{"formula": "4H-SiC(0001), with one OH on each top Si atom", "case": "Al atom (bonded to 3 C, and to O of the surface) of intact adsorbed AlMe3, coverage 1.02 per nm²", "xc": "r2SCAN+rVV10", "remark": "an idealized termination", "shortest bond length Al-C [Å]": 1.97, "longest bond length Al-C [Å]": 1.98, "bond length Al-O (to the surface) [Å]": 2.06, "height above the adsorbate-free surface's top heavy atom [Å]": 2.1}